Simulation summary

Formula & Space group & Method & Result \\
\hline
PbGe(PO$_4$)$_2$ & C2/c & r²SCAN shifted to the HSE06 gap+SOC & refractive index at 589 nm (at 4° from c) 1.80; refractive index at 589 nm (along b) 1.80; refractive index at 589 nm (nearly perpendicular to the bc plane) 1.83 \\
Fr$_3$Ca$_2$I$_2$Br$_5$ & I4/mmm & r²SCAN+rVV10 shifted to the HSE06 gap & refractive index at 589 nm (across c) 1.81; refractive index at 589 nm (along c) 1.83 \\
tetragonal SiS$_2$ & I$\bar{4}$2d & r²SCAN shifted to the HSE06 gap & refractive index at 589 nm (across c) 2.35; refractive index at 589 nm (along c) 2.29 \\
TlBiP$_2$S$_6$ & P2$_1$ & r²SCAN shifted to the HSE06 gap+SOC & refractive index at 589 nm (along b) 3.08; refractive index at 589 nm (at 14° from a) 3.12; refractive index at 589 nm (at 15° from c) 3.36 \\
FrBaNbS4 & P21/m & r²SCAN+rVV10 shifted to the HSE06 gap & refractive index at 589 nm (at 33° from c) 2.27; refractive index at 589 nm (along b) 2.34; refractive index at 589 nm (at 12° from a) 2.38 \\
RbTlH$_2$Cl$_4$ & I422 & r²SCAN+rVV10 shifted to the HSE06 gap & refractive index at 589 nm (across c) 1.86; refractive index at 589 nm (along c) 1.77 \\
KGaW$_2$O$_8$ & P$\bar{3}$m1 & r²SCAN shifted to the HSE06 gap & refractive index at 589 nm (across c) 1.80; refractive index at 589 nm (along c) 1.85 \\
Ca$_3$Cd$_3$PdO$_8$ & R$\bar{3}$m & r²SCAN shifted to the HSE06 gap & refractive index at 589 nm (across c) 2.15; refractive index at 589 nm (along c) 2.10 \\